Computed values

Within PBE, K5Sr2P3 (space group I4/mmm) is found to have an electron band mass of 0.18 mₑ. Within PBEsol, monoclinic CaPbZrTiO6 (space group Pm, monoclinic) (remark: doubtful) is found to have an electron band mass of 0.96 mₑ. Within PBE+D3, monoclinic Bi3SbSeTe5 (space group Cm, monoclinic) is found to have an electron band mass of 0.14 mₑ. tetragonal SnSi2Ge3 (space group I-4m2, tetragonal) was studied in LDA (remark: doubtful: the gap is so narrow that the bands may be inverted), where its electron band mass equals 0.11 mₑ. Within r2SCAN, monoclinic V4MoWO16 (space group C2, monoclinic) is found to have an electron band mass of 0.93 mₑ. An atomically thin sheet of monoclinic HfZrS4 (space group P21/m, monoclinic) (layer count 2) was studied in PBE+D3(BJ) (remark: doubtful), where its electron band mass equals 0.48 mₑ. Within PBE+D3(BJ), an atomically thin sheet of 2H-WSSe (layer count 3) is found to have an electron band mass of 0.59 mₑ. Be3ZnSTe3 (space group R3m) was studied in PBEsol+D3(BJ)+U, where its electron band mass equals 0.35 mₑ. Within LDA, an atomically thin sheet of ZnPbCl6 (remark: doubtful: the result may have an error that comes from the set-up or the analysis) is found to have an electron band mass of 1.63 mₑ. Within r2SCAN+rVV10, an atomically thin sheet of orthorhombic SnO (space group Pmn21, orthorhombic) (layer count 2) is found to have an electron band mass of 0.43 mₑ. Within PBE+D3(BJ), an atomically thin sheet of hexagonal Ga2SeS (space group P63mc, hexagonal) (1 layer thick) is found to have an electron band mass of 0.19 mₑ. RbZnBr3 (space group P63/mmc) was studied in RPBE, where its electron band mass equals 0.35 mₑ. Within PBE, cubic CaZnCr4S8 (space group F-43m, cubic) is found to have an electron band mass of 0.54 mₑ. monoclinic Cs4Sb3As2P (space group Cm, monoclinic) was studied in LDA, where its electron band mass equals 0.64 mₑ. tetragonal Al4PSb2As (space group I-4, tetragonal) was studied in PBEsol, where its electron band mass equals 0.31 mₑ. Within LDA, CdHg3I3Br5 (space group Pmm2) is found to have an electron band mass of 0.19 mₑ.